Calculated properties

r²SCAN+rVV10 run on isolated Fe adatom at the A step of stepped Au(111) (square microfacet) (remark: the adatom is metastable, as it's lower once it enters or rearranges the surface) finished: distance to the nearest Au atom (at the step's foot) = 2.54 Å, Bader charge (at the step's foot) = 0.79 e, magnitude of its Hirshfeld spin moment (at the step's foot) = 3.43 μB